Task: estimate the transition-state theory on optB88-vdW//r²SCAN+rVV10 result for the reaction C5HF6O2* + H* → Hhfac at a full inhibitor layer of hexafluoroacetylacetone (enol) (bound by Hhfac + NH2* → C5HO2F6* + NH3; 1.7 per nm²) on amorphous Si3N4 with 4.3×10¹⁴ cm⁻² NH2 and 4.3×10¹⁴ cm⁻² NH (surface cell area 1.16 nm²) (remark: r2SCAN+rVV10 missed its lab check on layers' densities and losses; its edge-sharing tetrahedra may be unusually reactive; one patch of a glass that a learned potential made; the slab has a lower form).
Answer: lg(r_net / s⁻¹) per site, competing pathways excluded, T = 150 °C -30.1, lg(r_net / s⁻¹) per site, competing pathways excluded, T = 250 °C -21.4, lg(r_net / s⁻¹) per site, competing pathways excluded, T = 350 °C -15.8 and lg(r_net / s⁻¹) per site, competing pathways excluded, T = 450 °C -11.7

Q: What does transition-state theory on optB88-vdW//r²SCAN+rVV10 give for the reaction C4H10O3P* + H2O → BuPO3H2 + OH* at a full inhibitor layer of butylphosphonic acid (bound by BuPO3H2 → PC4H10O3* + ½ H2; 5.4 per nm²) on clean W(110) (supercell area 1.48 nm², p_gas = 10 Pa) (remark: r2SCAN+rVV10 missed its lab check on layers' densities and losses; other bonds change too; the loss may only thin the layer)?
A: The lg(r_net / s⁻¹) per site, competing pathways excluded, T = 150 °C is -11.2, the lg(r_net / s⁻¹) per site, competing pathways excluded, T = 250 °C is -9.0, the lg(r_net / s⁻¹) per site, competing pathways excluded, T = 350 °C is -7.5 and the lg(r_net / s⁻¹) per site, competing pathways excluded, T = 450 °C is -6.4.

Q: What does transition-state theory on rev-vdW-DF2//r²SCAN+rVV10 give for the reaction MoO2Br2 → MoOBr2* + O* at a full inhibitor layer of acetylacetone (enol) (bound by Hacac → C5H7O2* + ½ H2; 3.3 per nm²) on clean Mo(110) (supercell area 1.54 nm², p_gas = 10 Pa) (remark: not checked against measurements; from a constrained structure, not a true saddle; its electronic state is in doubt; the adsorbed precursor is ionized, so this holds only at about one per cell; the product can fall back, so it assumes a further step that takes 1 s; the top may be a constrained point on the way into the layer; with estimated vibrations)?
A: The lg(r_net / s⁻¹) per site, competing pathways excluded, T = 250 °C is -5.9, the lg(r_net / s⁻¹) per site, competing pathways excluded, T = 400 °C is -7.8 and the lg(r_net / s⁻¹) per site, competing pathways excluded, T = 550 °C is -9.0.

Task: estimate the transition-state theory on HSE06-D3(BJ)//r²SCAN+rVV10 result for the reaction O-H* + Ru(tmm)(CO)3 → O-Ru(CO)3(tmm·H)* (Ru(tmm)(CO)3 = tricarbonyl(trimethylenemethane)ruthenium) at a full inhibitor layer of butylphosphonic acid (bound by BuPO3H2 + OH* → PC4H10O3* + H2O; 1.4 per nm²), less one molecule per cell, on amorphous WO3 with 4.1 OH/nm² (model of the native oxide on W) (supercell area 1.46 nm², p_gas = 10 Pa) (remark: not checked against measurements; from a constrained structure, not a true saddle; one patch of a glass that a learned potential made; the product can fall back, so it assumes a further step that takes 1 s; with estimated vibrations).
Answer: lg(r_net / s⁻¹) per site, competing pathways excluded, T = 150 °C 0.3, lg(r_net / s⁻¹) per site, competing pathways excluded, T = 250 °C -1.6 and lg(r_net / s⁻¹) per site, competing pathways excluded, T = 350 °C -3.5